First-principles data

Na8Ag3 in R-3m, No. 166 / r²SCAN+rVV10 / second-largest principal plasma energy ħω_p as a fraction of the largest: 0.98 / solar absorptance α_s (flat surface): 15 % / visible light transmission (VLT) at 10 nm film thickness: 58 % / −ε_1/ε_2 at 633 nm: 2.99 / R(633 nm): 85 % / reflectance difference between polarizations at 633 nm: 5 points
Y3CuO in Cmcm, No. 63 / r2SCAN meta-GGA / second-largest principal plasma energy ħω_p as a fraction of the largest: 0.75 / solar absorptance α_s (flat surface): 47 % / visible light transmission (VLT) at 10 nm film thickness: 39 % / −ε_1/ε_2 at 633 nm: 0.37 / R(633 nm): 58 % / reflectance difference between polarizations at 633 nm: 13 points
ScTa5C5 in C2/m, No. 12 / r2SCAN meta-GGA / second-largest principal plasma energy ħω_p as a fraction of the largest: 0.91 / solar absorptance α_s (flat surface): 48 % / visible light transmission (VLT) at 10 nm film thickness: 25 % / −ε_1/ε_2 at 633 nm: 0.00 / R(633 nm): 46 % / reflectance difference between polarizations at 633 nm: 8 points
Pr3GeN in Pm-3m, No. 221 / r2SCAN meta-GGA / second-largest principal plasma energy ħω_p as a fraction of the largest: 1 / solar absorptance α_s (flat surface): 48 % / visible light transmission (VLT) at 10 nm film thickness: 32 % / −ε_1/ε_2 at 633 nm: 0.00 / R(633 nm): 51 % / reflectance difference between polarizations at 633 nm: 0 points
NiCu7 in Fm-3m, No. 225 / r2SCAN meta-GGA / second-largest principal plasma energy ħω_p as a fraction of the largest: 1 / solar absorptance α_s (flat surface): 25 % / visible light transmission (VLT) at 10 nm film thickness: 30 % / −ε_1/ε_2 at 633 nm: 0.96 / R(633 nm): 72 % / reflectance difference between polarizations at 633 nm: 0 points
Fe4Pt5 in I4/mmm / r2SCAN meta-GGA / second-largest principal plasma energy ħω_p as a fraction of the largest: 0.93 / solar absorptance α_s (flat surface): 35 % / visible light transmission (VLT) at 10 nm film thickness: 15 % / −ε_1/ε_2 at 633 nm: 0.16 / R(633 nm): 65 % / reflectance difference between polarizations at 633 nm: 2 points
Sc5Zr5Ga6 in Amm2, No. 38 / r2SCAN meta-GGA / second-largest principal plasma energy ħω_p as a fraction of the largest: 0.95 / solar absorptance α_s (flat surface): 45 % / visible light transmission (VLT) at 10 nm film thickness: 27 % / −ε_1/ε_2 at 633 nm: 0.13 / R(633 nm): 56 % / reflectance difference between polarizations at 633 nm: 5 points
Lu2AuHg in Fm-3m, No. 225 / r2SCAN meta-GGA / second-largest principal plasma energy ħω_p as a fraction of the largest: 1 / solar absorptance α_s (flat surface): 41 % / visible light transmission (VLT) at 10 nm film thickness: 36 % / −ε_1/ε_2 at 633 nm: 0.00 / R(633 nm): 46 % / reflectance difference between polarizations at 633 nm: 0 points
LiPt7 in Fm-3m, No. 225 / r2SCAN meta-GGA / second-largest principal plasma energy ħω_p as a fraction of the largest: 1 / solar absorptance α_s (flat surface): 19 % / visible light transmission (VLT) at 10 nm film thickness: 20 % / −ε_1/ε_2 at 532 nm: 1.34 / R(532 nm): 77 % / reflectance difference between polarizations at 532 nm: 0 points
Ti2Ge in P-62m, No. 189 / r²SCAN+rVV10 / second-largest principal plasma energy ħω_p as a fraction of the largest: 0.42 / solar absorptance α_s (flat surface): 45 % / visible light transmission (VLT) at 10 nm film thickness: 33 % / −ε_1/ε_2 at 633 nm: 0.30 / R(633 nm): 57 % / reflectance difference between polarizations at 633 nm: 6 points
Zr5BN4 in I4/m, No. 87 / r2SCAN meta-GGA / second-largest principal plasma energy ħω_p as a fraction of the largest: 0.81 / solar absorptance α_s (flat surface): 40 % / visible light transmission (VLT) at 10 nm film thickness: 57 % / −ε_1/ε_2 at 633 nm: 0.47 / R(633 nm): 45 % / reflectance difference between polarizations at 633 nm: 1 points
Sr3GaGe3 in C2/m, No. 12 / r2SCAN meta-GGA / second-largest principal plasma energy ħω_p as a fraction of the largest: 0.56 / solar absorptance α_s (flat surface): 55 % / visible light transmission (VLT) at 10 nm film thickness: 27 % / −ε_1/ε_2 at 633 nm: 0.00 / R(633 nm): 44 % / reflectance difference between polarizations at 633 nm: 5 points
Y3Cu2Ga3 in Cmcm, No. 63 / r2SCAN meta-GGA / second-largest principal plasma energy ħω_p as a fraction of the largest: 0.65 / solar absorptance α_s (flat surface): 44 % / visible light transmission (VLT) at 10 nm film thickness: 37 % / −ε_1/ε_2 at 633 nm: 0.26 / R(633 nm): 53 % / reflectance difference between polarizations at 633 nm: 11 points
Ti5Os in Cmmm, No. 65 / r2SCAN meta-GGA / second-largest principal plasma energy ħω_p as a fraction of the largest: 0.74 / solar absorptance α_s (flat surface): 43 % / visible light transmission (VLT) at 10 nm film thickness: 18 % / −ε_1/ε_2 at 633 nm: 0.00 / R(633 nm): 53 % / reflectance difference between polarizations at 633 nm: 5 points
PbTaSe2 in P-6m2 / r2SCAN meta-GGA / second-largest principal plasma energy ħω_p as a fraction of the largest: 1 / solar absorptance α_s (flat surface): 54 % / visible light transmission (VLT) at 200 nm film thickness: 0.00 % / −ε_1/ε_2 at 555 nm: 0.00 / R(555 nm): 36 % / reflectance difference between polarizations at 555 nm: 11 points
Y2Fe2Ni15 in R-3m, No. 166 / r2SCAN meta-GGA / second-largest principal plasma energy ħω_p as a fraction of the largest: 0.98 / solar absorptance α_s (flat surface): 34 % / visible light transmission (VLT) at 10 nm film thickness: 19 % / −ε_1/ε_2 at 633 nm: 0.19 / R(633 nm): 60 % / reflectance difference between polarizations at 633 nm: 1 points
Sc2OsPb in P4/mmm, No. 123 / r2SCAN meta-GGA / second-largest principal plasma energy ħω_p as a fraction of the largest: 1 / solar absorptance α_s (flat surface): 43 % / visible light transmission (VLT) at 10 nm film thickness: 21 % / −ε_1/ε_2 at 633 nm: 0.00 / R(633 nm): 53 % / reflectance difference between polarizations at 633 nm: 5 points
HfNb2C in Cmmm, No. 65 / r2SCAN meta-GGA / second-largest principal plasma energy ħω_p as a fraction of the largest: 0.72 / solar absorptance α_s (flat surface): 42 % / visible light transmission (VLT) at 200 nm film thickness: 0.00 % / −ε_1/ε_2 at 555 nm: 0.00 / R(555 nm): 52 % / reflectance difference between polarizations at 555 nm: 3 points
TaVC in P3m1 / r2SCAN meta-GGA / second-largest principal plasma energy ħω_p as a fraction of the largest: 0.92 / solar absorptance α_s (flat surface): 44 % / visible light transmission (VLT) at 200 nm film thickness: 0.00 % / −ε_1/ε_2 at 555 nm: 0.00 / R(555 nm): 51 % / reflectance difference between polarizations at 555 nm: 4 points
PbPt2Te3 in P-3m1 / r2SCAN meta-GGA / second-largest principal plasma energy ħω_p as a fraction of the largest: 1 / solar absorptance α_s (flat surface): 42 % / visible light transmission (VLT) at 10 nm film thickness: 20 % / −ε_1/ε_2 at 633 nm: 0.00 / R(633 nm): 57 % / reflectance difference between polarizations at 633 nm: 7 points
1T-titanium(IV) selenide / r²SCAN+D4 / second-largest principal plasma energy ħω_p as a fraction of the largest: 1 / solar absorptance α_s (flat surface): 58 %
Y2W2O7 in R3m, No. 160 / r2SCAN meta-GGA / second-largest principal plasma energy ħω_p as a fraction of the largest: 1 / solar absorptance α_s (flat surface): 80 % / visible light transmission (VLT) at 10 nm film thickness: 79 % / −ε_1/ε_2 at 633 nm: 0.00 / R(633 nm): 13 % / reflectance difference between polarizations at 633 nm: 7 points
Ca4Au5Ge3 in Cm, No. 8 / r2SCAN meta-GGA / second-largest principal plasma energy ħω_p as a fraction of the largest: 0.56 / solar absorptance α_s (flat surface): 46 % / visible light transmission (VLT) at 10 nm film thickness: 28 % / −ε_1/ε_2 at 633 nm: 0.11 / R(633 nm): 53 % / reflectance difference between polarizations at 633 nm: 16 points
Hf2Si (dihafnium silicide) in I4/mcm, No. 140 / r2SCAN meta-GGA / second-largest principal plasma energy ħω_p as a fraction of the largest: 0.58 / solar absorptance α_s (flat surface): 47 % / visible light transmission (VLT) at 10 nm film thickness: 26 % / −ε_1/ε_2 at 633 nm: 0.00 / R(633 nm): 49 % / reflectance difference between polarizations at 633 nm: 3 points